Calculated properties

Y-doped t-ZrO2 (P42/nmc, 6.25% cation substitution, 1.56% of O sites vacant for charge compensation, dopants filling successive cation planes normal to the polar-phase c axis), variable-cell relaxation to zero stress, Zr30Y2O63 supercell | DFT-LDA | shortest edge of the pseudocubic cell 5.045 Å | middle edge of the pseudocubic cell 5.052 Å | longest edge of the pseudocubic cell 5.097 Å
SiH2N(C(CH3)(NCH(CH3)2))(CH(CH3)2)/Cu(111) | r²SCAN+rVV10//rev-vdW-DF2 (remark: the same calculation in rev-vdW-DF2 missed its lab check) | formation energy (against CH4(g), NH3(g), SiH4(g) and H2(g)) 5.73 eV
amorphous InGaZnO4 generated with a cooling rate of 270 K/ps, Zn atom (bonded to 4 O; 4.00 Å from the defect) at interstitial H (charge -1; as a hydroxyl; nearest metals Ga at 2.2 Å, Ga at 2.3 Å, Ga at 2.6 Å, Zn at 2.7 Å and Ga at 2.8 Å) | r²SCAN (remark: such values missed their lab check; a learned potential made the glass; metals trap two of the electrons, and in HSE06 such forms are almost never as stable as charge +1; includes a lasting rearrangement of the glass) | quadrupole coupling C_Q of ⁶⁷Zn 36.9 MHz | field-gradient asymmetry η 0.40
one Ta atom on free-standing monolayer 1H-MoS2 with O in place of both S atoms of one column | rev-vdW-DF2 on r²SCAN+rVV10 geometries (remark: the same calculation in r2SCAN+rVV10 missed its lab check; a lower state that displaces an atom of the sheet isn't counted) | binding energy (at its deepest site, against the free atom, positive if bound) 5.41 eV | energy relative to an adatom on the pristine sheet (at its deepest site) -2.24 eV